## a free-standing (010) film of 6 cation layers cut from polar orthorhombic (Pca21) ZrO2, polar axis c, 2×1 cell, bare, doped with 2 N for O and 1 O vacancy per 54 Å² cell, dopants in the outermost cation layer
one-shot HSE06 on r2SCAN+rVV10 orbitals and geometries results
remark: not checked against measurements
nitrogen incorporation energy with uptake of NH₃ and release of H₂O: 2.400 eV per N